Within PW91, SrPb2Si2 [#164] is found to have an electronic density of states near the Fermi level (within about 0.2 eV) of 0.270 states/eV per atom. HfN (hafnium nitride) [#225] (with the lattice vectors of NbN) was studied in optB88-vdW, where its electronic density of states near the Fermi level (within about 0.2 eV) equals 0.279 states/eV per atom and its average Fermi velocity equals 11.71 10⁵ m/s. TaMoP2Cl2 [#187] was studied in DFT (LDA), where its electronic density of states near the Fermi level (within about 0.2 eV) equals 0.638 states/eV per atom. Within rSCAN, Fe3Ni2 [#69] (+1% biaxial strain in (001), no Poisson relaxation) is found to have an electronic density of states near the Fermi level (within about 0.2 eV) of 0.757 states/eV per atom, a spin polarisation near the Fermi level of -63.99 % and a largest atomic spin magnetic moment of 2.785 Bohr magnetons. As measured, unstrained Fe0.6Ni0.4 (alloy, Fm-3m) has an ordered moment of 2.44 μB (polycrystal, for Fe, 298 K, disordered, neutron scattering). MoFeAl6 [#12] was studied in DFT (PBEsol), where its electronic density of states near the Fermi level (within about 0.2 eV) equals 0.540 states/eV per atom. Within DFT (LDA), hexagonal NiSe [P63/mmc] (-2% biaxial strain in the (11-20) plane) is found to have an electronic density of states near the Fermi level (within about 0.2 eV) of 0.603 states/eV per atom, a strain-induced change in total energy of 6.842 meV per atom and a direction-averaged in-plane stress σip (positive for tension) of -3.772 GPa. Cu5Zn [#164] ((11-20) biaxial strain, ε = +2.4%) was studied in DFT (PBE), where its electronic density of states near the Fermi level (within about 0.2 eV) equals 0.293 states/eV per atom. CoCu [P4/nmm] was studied in DFT (r2SCAN), where its electronic density of states near the Fermi level (within about 0.2 eV) equals 0.562 states/eV per atom, its average Fermi velocity equals 5.039 10⁵ m/s, its spin polarisation near the Fermi level equals -48.27 % and its largest atomic spin magnetic moment equals 1.848 Bohr magnetons. Within DFT (LDA), HfSnSe3Te [#8] (+3% biaxial strain in (100), no Poisson relaxation) is found to have an electronic density of states near the Fermi level (within about 0.2 eV) of 0.385 states/eV per atom. Within DFT (PBE), CrMnO4 [#65] (uniaxial strain ∥ [100]: -1.5%) is found to have an electronic density of states near the Fermi level (within about 0.2 eV) of 0.291 states/eV per atom, a spin polarisation near the Fermi level of -66.01 % and a largest atomic spin magnetic moment of 2.386 Bohr magnetons. PdTe2 [P-3m1] was studied in DFT (LDA), where its electronic density of states near the Fermi level (within about 0.2 eV) equals 0.474 states/eV per atom and its average Fermi velocity equals 6.856 10⁵ m/s. HfSi2C3 [#156] was studied in DFT (LDA), where its electronic density of states near the Fermi level (within about 0.2 eV) equals 0.302 states/eV per atom.